First-principles data

We ran DFT-r2SCAN on a Ga dangling bond (backed by three N) after F addition, near the interface of Si<sub>3</sub>N<sub>4</sub> on the polar faces of GaN (0.6 Å into the GaN from interface 1, the Ga face, (0001), of GaN against Si3N4) (remark: one site in one model; shallow levels aren't counted; a lower structure may be missing; the passivant also bonds to other atoms; the carrier is trapped on other atoms nearby) and found that its equilibrium trap charge state with the Fermi level at E<sub>v</sub> of GaN is 1 e and its stable charge q at the GaN conduction-band edge Fermi level position is 0.00 e.

When a V_N carrying 2 extra H atoms near the Al<sub>2</sub>O<sub>3</sub>/GaN(0001) heterointerface (6.2 Å into the GaN from interface 2, the N face, (000-1), of GaN against Al2O3) is calculated with TASK (remark: one site in one model; shallow levels aren't counted; the passivant doesn't stay bonded at the defect), the equilibrium trap charge state with the Fermi level at E<sub>v</sub> of GaN is 3 e and the stable charge q at the GaN conduction-band edge Fermi level position is -1 e.

We ran HISS on a V_N carrying 2 extra H atoms near the SiO<sub>2</sub>/GaN(1-100) heterointerface (0.5 Å into the GaN from interface 1) (remark: one site in one model; shallow levels aren't counted; the passivant doesn't stay bonded at the defect; the defect moves or rebonds away from this site; includes a wider rearrangement of the stack; its depth differs with its charge) and found that its equilibrium trap charge state with the Fermi level at E<sub>v</sub> of GaN is 5 e.

When a Ga vacancy near the interface of pseudomorphic Al0.25Ga0.75N on GaN(0001) (1.6 Å into the GaN from interface 2, the N face, (000-1), of GaN against Al0.25Ga0.75N, at a site bonded to 4 N) is calculated with HISS (remark: one site in one model; shallow levels aren't counted; the defect moves or rebonds away from this site; a broken-symmetry spin state), the equilibrium trap charge state with the Fermi level at E<sub>v</sub> of GaN is 4 e and the stable charge q at the GaN conduction-band edge Fermi level position is -3 e.

We ran DFT-r2SCAN on an O vacancy with 2 N in place of 2 O beside it near the interface of Al2SiO5 on GaN(0001) (0.8 Å into the amorphous Al2SiO5 from interface 1, the Ga face, (0001), of GaN against Al2SiO5) (remark: one site in one model; shallow levels aren't counted; involves a charge at which two N have bonded as N2 or its anion; the defect moves or rebonds away from this site; includes a wider rearrangement of the stack; its depth differs with its charge) and found that its equilibrium trap charge state with the Fermi level at E<sub>v</sub> of GaN is 4 e and its stable charge q at the GaN conduction-band edge Fermi level position is -2 e.

When V_Ga near the interface of HfO<sub>2</sub> with the (0001) face of GaN (3.5 Å into the GaN from interface 1, the Ga face, (0001), of GaN against HfO2, at a site bonded to 4 N) is calculated with DFT-r2SCAN (remark: one site in one model; shallow levels aren't counted; the defect moves or rebonds away from this site; includes a wider rearrangement of the stack), the equilibrium trap charge state with the Fermi level at E<sub>v</sub> of GaN is 3 e and the stable charge q at the GaN conduction-band edge Fermi level position is -3 e.